Simulation summary

Calculations on TmNiB4 [Pbam, orthorhombic] with r2SCAN yield a thulium 5d occupation number per atom of 2.1, an occupied Tm 5d band centre relative to E_F of -4.58 eV, a nickel 3d occupation number per atom of 8.6, an occupied Ni 3d band centre relative to E_F of -2.91 eV, a boron 2p occupation number per atom of 2.5 and an occupied B 2p band centre relative to E_F of -4.80 eV.
Calculations on Mg5Ag12Al2 [C2/m, monoclinic] with r2SCAN yield a silver 4d occupation number per atom of 9.9, an occupied Ag 4d band centre relative to E_F of -5.20 eV, an aluminum 3p occupation number per atom of 2.9 and an occupied Al 3p band centre relative to E_F of -3.24 eV.